Computed values

- UYO4 (No. 166): DFT (r2SCAN) net magnetization 0.00 μ_B/atom